DFT results

When pyrochlore Lu2Ge2O7 in Fd-3m is calculated with r2SCAN, the rms displacement along one axis at 298 K (Lu) is 0.072 Å, the rms displacement along one axis at 298 K (Ge) is 0.050 Å and the rms displacement along one axis at 298 K (O) is 0.065 Å.
When AgP2 (silver diphosphide) in P2_1/c is calculated with r2SCAN, the rms displacement along one axis at 298 K (Ag) is 0.128 Å and the rms displacement along one axis at 298 K (P) is 0.088 Å.
When AlTaTi in P6_3/mmc is calculated with r2SCAN, the rms displacement along one axis at 298 K (Ti) is 0.066 Å, the rms displacement along one axis at 298 K (Ta) is 0.057 Å and the rms displacement along one axis at 298 K (Al) is 0.070 Å.
When Pb2Sb2O7 in Ima2 is calculated with r2SCAN, the rms displacement along one axis at 298 K (Pb) is 0.101 Å, the rms displacement along one axis at 298 K (Sb) is 0.059 Å and the rms displacement along one axis at 298 K (O) is 0.091 Å.
When ordered Cd0.8Zn0.2Te in R3m is calculated with r2SCAN+rVV10, the rms displacement along one axis at 298 K (Cd) is 0.158 Å, the rms displacement along one axis at 298 K (Zn) is 0.141 Å and the rms displacement along one axis at 298 K (Te) is 0.133 Å.
When GeSc5Te4 in I4/m is calculated with r2SCAN, the rms displacement along one axis at 298 K (Sc) is 0.104 Å, the rms displacement along one axis at 298 K (Ge) is 0.093 Å and the rms displacement along one axis at 298 K (Te) is 0.090 Å.
When GaGeSb in P-3m1 is calculated with r2SCAN+rVV10, the rms displacement along one axis at 298 K (Ga) is 0.118 Å, the rms displacement along one axis at 298 K (Ge) is 0.105 Å and the rms displacement along one axis at 298 K (Sb) is 0.110 Å.
When Bi3Ca5F in I4/mcm is calculated with r2SCAN+rVV10, the rms displacement along one axis at 298 K (Ca) is 0.118 Å, the rms displacement along one axis at 298 K (Bi) is 0.103 Å and the rms displacement along one axis at 298 K (F) is 0.108 Å.
When CN6Si4Y2 in P2_1/c is calculated with r2SCAN, the rms displacement along one axis at 298 K (Y) is 0.073 Å, the rms displacement along one axis at 298 K (Si) is 0.055 Å, the rms displacement along one axis at 298 K (C) is 0.057 Å and the rms displacement along one axis at 298 K (N) is 0.075 Å.
We ran r2SCAN+rVV10 on Ba6TeSe2S3 in C2/m and found that its rms displacement along one axis at 298 K (Ba) is 0.103 Å, its rms displacement along one axis at 298 K (Te) is 0.102 Å, its rms displacement along one axis at 298 K (Se) is 0.107 Å and its rms displacement along one axis at 298 K (S) is 0.108 Å.
We ran r2SCAN on As2InLaO8 in I-4 and found that its rms displacement along one axis at 298 K (La) is 0.074 Å, its rms displacement along one axis at 298 K (In) is 0.087 Å, its rms displacement along one axis at 298 K (As) is 0.074 Å and its rms displacement along one axis at 298 K (O) is 0.095 Å.
When Ba3O3S4V2 in P6_3 is calculated with r2SCAN, the rms displacement along one axis at 298 K (Ba) is 0.113 Å, the rms displacement along one axis at 298 K (V) is 0.093 Å, the rms displacement along one axis at 298 K (O) is 0.120 Å and the rms displacement along one axis at 298 K (S) is 0.112 Å.
We ran r2SCAN+U on double perovskite Ba2MoNiO6 in Fm-3m and found that its rms displacement along one axis at 298 K (Ba) is 0.074 Å, its rms displacement along one axis at 298 K (Ni) is 0.067 Å, its rms displacement along one axis at 298 K (Mo) is 0.055 Å and its rms displacement along one axis at 298 K (O) is 0.080 Å.
When Cs2Ga2As2O in C2/m is calculated with r2SCAN+rVV10, the rms displacement along one axis at 298 K (Cs) is 0.129 Å, the rms displacement along one axis at 298 K (Ga) is 0.097 Å, the rms displacement along one axis at 298 K (As) is 0.099 Å and the rms displacement along one axis at 298 K (O) is 0.135 Å.
We ran r2SCAN on AgGeS7Y3 in P6_3 and found that its rms displacement along one axis at 298 K (Ag) is 0.114 Å, its rms displacement along one axis at 298 K (Y) is 0.094 Å, its rms displacement along one axis at 298 K (Ge) is 0.083 Å and its rms displacement along one axis at 298 K (S) is 0.092 Å.
We ran r2SCAN+rVV10 on CsMnSe3Sm in Cmcm and found that its rms displacement along one axis at 298 K (Cs) is 0.157 Å, its rms displacement along one axis at 298 K (Sm) is 0.107 Å, its rms displacement along one axis at 298 K (Mn) is 0.115 Å and its rms displacement along one axis at 298 K (Se) is 0.111 Å.
When RuB2-type osmium diboride is calculated with r2SCAN, the rms displacement along one axis at 298 K (Os) is 0.047 Å and the rms displacement along one axis at 298 K (B) is 0.060 Å.
We ran r2SCAN on CdIn2GeN4 in I-42m and found that its rms displacement along one axis at 298 K (Cd) is 0.083 Å, its rms displacement along one axis at 298 K (In) is 0.071 Å, its rms displacement along one axis at 298 K (Ge) is 0.062 Å and its rms displacement along one axis at 298 K (N) is 0.075 Å.
We ran r2SCAN+rVV10 on RbLiSe in P4/nmm and found that its rms displacement along one axis at 298 K (Rb) is 0.138 Å, its rms displacement along one axis at 298 K (Li) is 0.142 Å and its rms displacement along one axis at 298 K (Se) is 0.115 Å.
We ran r2SCAN on HPd3Tl in Pm-3m and found that its rms displacement along one axis at 298 K (Pd) is 0.087 Å, its rms displacement along one axis at 298 K (Tl) is 0.081 Å and its rms displacement along one axis at 298 K (H) is 0.237 Å.
When CoCs2F6Na in C2/m is calculated with r2SCAN+U, the rms displacement along one axis at 298 K (Cs) is 0.128 Å, the rms displacement along one axis at 298 K (Na) is 0.118 Å, the rms displacement along one axis at 298 K (Co) is 0.097 Å and the rms displacement along one axis at 298 K (F) is 0.135 Å.
When RbNdP4O12 (rubidium neodymium tetraphosphate) in C2/c is calculated with r2SCAN, the rms displacement along one axis at 298 K (Rb) is 0.168 Å, the rms displacement along one axis at 298 K (Nd) is 0.078 Å, the rms displacement along one axis at 298 K (P) is 0.084 Å and the rms displacement along one axis at 298 K (O) is 0.111 Å.
We ran r2SCAN on Er2CuB4O10 in P21/c and found that its rms displacement along one axis at 298 K (Er) is 0.058 Å, its rms displacement along one axis at 298 K (Cu) is 0.067 Å, its rms displacement along one axis at 298 K (B) is 0.059 Å and its rms displacement along one axis at 298 K (O) is 0.065 Å.
When GaTaO4 in Cmmm is calculated with r2SCAN, the rms displacement along one axis at 298 K (Ga) is 0.065 Å, the rms displacement along one axis at 298 K (Ta) is 0.068 Å and the rms displacement along one axis at 298 K (O) is 0.070 Å.
We ran r2SCAN+U+rVV10 on Cl9Cs3V2 in P6_3/mmc and found that its rms displacement along one axis at 298 K (Cs) is 0.156 Å, its rms displacement along one axis at 298 K (V) is 0.129 Å and its rms displacement along one axis at 298 K (Cl) is 0.150 Å.
We ran r2SCAN on BaZn2Si2O7 in Cmcm and found that its rms displacement along one axis at 298 K (Ba) is 0.106 Å, its rms displacement along one axis at 298 K (Zn) is 0.092 Å, its rms displacement along one axis at 298 K (Si) is 0.081 Å and its rms displacement along one axis at 298 K (O) is 0.106 Å.
When Eu4FNa5O16Si4 in I-4 is calculated with r2SCAN, the rms displacement along one axis at 298 K (Na) is 0.144 Å, the rms displacement along one axis at 298 K (Eu) is 0.071 Å, the rms displacement along one axis at 298 K (Si) is 0.070 Å, the rms displacement along one axis at 298 K (O) is 0.101 Å and the rms displacement along one axis at 298 K (F) is 0.117 Å.
When stillwellite-type BGeO5Pr in P3_1 is calculated with r2SCAN, the rms displacement along one axis at 298 K (Pr) is 0.069 Å, the rms displacement along one axis at 298 K (Ge) is 0.063 Å, the rms displacement along one axis at 298 K (B) is 0.068 Å and the rms displacement along one axis at 298 K (O) is 0.088 Å.
When Cu4Sc3Si4 in Immm is calculated with r2SCAN, the rms displacement along one axis at 298 K (Sc) is 0.072 Å, the rms displacement along one axis at 298 K (Cu) is 0.083 Å and the rms displacement along one axis at 298 K (Si) is 0.072 Å.
When BaLaMnNbO6 in P1 is calculated with r2SCAN+U, the rms displacement along one axis at 298 K (Ba) is 0.079 Å, the rms displacement along one axis at 298 K (La) is 0.086 Å, the rms displacement along one axis at 298 K (Mn) is 0.075 Å, the rms displacement along one axis at 298 K (Nb) is 0.063 Å and the rms displacement along one axis at 298 K (O) is 0.096 Å.
We ran r2SCAN on Ir3Y5 in P4/ncc and found that its rms displacement along one axis at 298 K (Y) is 0.092 Å and its rms displacement along one axis at 298 K (Ir) is 0.094 Å.
We ran r2SCAN on matlockite (lead fluorochloride) in P4/nmm and found that its rms displacement along one axis at 298 K (Pb) is 0.121 Å, its rms displacement along one axis at 298 K (Cl) is 0.125 Å and its rms displacement along one axis at 298 K (F) is 0.117 Å.